ωB97M-V/SMD//B3LYP-D4 predicts that the aqueous cleavage of the Si-O bond of Si(OH)-O at a corner of the cube Si8O12, whose other corners bear H (a cluster model of SiO2) by HF2⁻ (3 further explicit waters, etchant at 1 mol/L, associative path) (remark: this method missed its lab check) has a zero-point part of the Gibbs energy barrier at 25 °C of 11.9 kJ/mol and a thermal enthalpy part of the Gibbs energy barrier at 25 °C of -0.3 kJ/mol. HSE06 ΔSCF on r2SCAN geometries gives an In atom (neighbours O at 2.08, 2.13, 2.17, 2.19, 2.42 and 2.44 Å; nearest metal In at 3.27 Å; 2.18 Å from the defect) at an O vacancy (charge +2; the missing O was bonded to 4 In; nearest metals In at 2.1 Å, In at 2.2 Å, In at 2.4 Å, In at 2.6 Å and In at 3.5 Å) in amorphous In-Ga-O with In:Ga = 3:1 (remark: not checked against measurements; a learned potential made the glass; the structure isn't a minimum in HSE06; without the cell's charged background, about 0.2 eV higher per unit of positive charge) a core-level In 3d binding-energy shift (relative to its element's mean in the defect-free film) of 0.36 eV. DFT-HSE06 predicts that interstitial molecular O2 in amorphous In-Ga-Zn-O with In:Ga:Zn of 2:1:2 (remark: a learned potential made the glass; not checked against measurements, and a related check on crystals missed) has a standard deviation over sites beside voids of the transition level (0/-2) of 0.25 eV and a standard deviation over sites beside voids of the transition level (-1/-2) of 0.38 eV. HSE06 on r2SCAN geometries predicts that a Zn atom (bonded to 4 O; 3.08 Å from the defect) at interstitial H (charge -1; as H on metal; nearest metals Zn at 1.7 Å, Ga at 1.7 Å, Zn at 2.5 Å, Zn at 2.9 Å and Zn at 3.1 Å) in amorphous In-Ga-Zn-O (In:Ga:Zn = 1:3:6) (remark: such values missed their lab check; a learned potential made the glass; usually not the lowest form at this charge) has a quadrupole coupling C_Q of ⁶⁷Zn of -7.4 MHz. ωB97M-V/SMD//B3LYP-D4 gives the aqueous oxidation of the Ge-Si bond of Ge(SiH3)(OH)2-SiH3 (a cluster model of SiGe) by H2O2 (no further explicit waters, etchant at 1 mol/L, multistep oxidation) (remark: this method missed its lab check) a Gibbs energy of the third intermediate relative to the separated reactants (with the bond broken and nothing in its place, 25 °C) of 31.3 kJ/mol, a Gibbs energy of the fourth transition state relative to the separated reactants (Ge-O forms, O-O breaks and H transfer, 25 °C) of 82.9 kJ/mol and a Gibbs energy of the product complex relative to the separated reactants (25 °C) of -448.3 kJ/mol. PBE0-D3(BJ)//ωB97X-D3(BJ) predicts that an intermediate of the gas-phase protolysis RuCp2 + PH3 → Ru(PH2)Cp + CpH (singlet, whose only reacting bonds are the old Ru-C and the new Ru-P, off the path) (remark: not checked against measurements) has an enthalpy at 298 K relative to the separated reactants of 137.1 kJ/mol. DFT-PBEsol gives the band of the Si-N stretch of NH2 bonded to Si (mixed with the motion of the slab's own bonds; 5 modes per cell) at the reacting site before the step N-H* + Hf(NMe2)4 → N-Hf(NMe2)3* + HNMe2 on NH2/NH-terminated β-Si3N4(0001) (6.0 NH2 nm⁻², 6.0 NH nm⁻²) (1.5 nm² cell) (remark: not checked against measurements) an infrared intensity (per cell, field normal to the surface) of 82 km/mol. HSE06 ΔSCF on r2SCAN+rVV10 geometries predicts that a surface O atom (bonded to 2 Hf, and to Ta of the adsorbate; 0.1 Å above the adsorbate-free surface's top heavy atom) beside intact adsorbed TaCl5 on HfO2(-111) (monoclinic, clean surface) (coverage 0.76 per nm²) (remark: its lab check passed, but had no case like this) has a core-level O 1s binding energy (from the vacuum level of the adsorbate-free surface, calibrated to one measured line) of 536.01 eV and a core-level O 1s binding-energy shift (relative to the substrate's own line) of 0.52 eV. RPBE predicts that a single Ni atom adsorbed at an A-type, square-microfaceted step of Hf(0001) (remark: the same calculation in r2SCAN+rVV10 missed its lab check on barriers; the program warned about an electronic state; the slab's magnetism may be an artefact) has a hopping barrier on the upper terrace of 0.289 eV, a hopping barrier along the step's foot of 0.585 eV, a Ehrlich-Schwoebel barrier by a hop (descent saddle less terrace saddle) of 0.897 eV and a Ehrlich-Schwoebel barrier by exchange (descent saddle less terrace saddle) of 0.616 eV. r2SCAN on HSE06 geometries gives Ag incorporated on the Ti sublattice in rutile TiO2 (charge -2, spin 1/2, about C2h symmetry, nucleus: O with 2 Ti at 1.85 Å and 1 Ag at 2.12 Å, 2.12 Å from the atom with the most spin, mean of 2 alike) a quadrupole coupling eQVzz/h of ¹⁷O of -2.63 MHz and a net spin on the atom (in its Voronoi cell) of 0.044 electrons. PBE0-D3(BJ)//ωB97X-D3(BJ) gives the gas-phase silylation Ti(CH3)2Cp2 + SiH4 → Ti(SiH3)(CH3)2Cp + CpH (remark: not checked against measurements; part of the path wasn't followed, so the barrier may be higher) an activation enthalpy at 298 K (from separated reactants, singlet path) of 189.2 kJ/mol. DFT-HSE06 predicts that an S atom replacing the N of an N dangling bond backed by two Si, near the Si3N4 interface on polar GaN faces (2.5 Å into the amorphous Si3N4 from interface 2, the N face, (000-1), of GaN against Si3N4) (remark: one site in one model) has a net spin moment (charge state +2) of 0.00 μB, a length of the S atom's shortest bond, to N (charge state +2) of 1.796 Å and an intrinsic atomic orbital (IAO) charge of the S atom (charge state +2) of 0.03 e.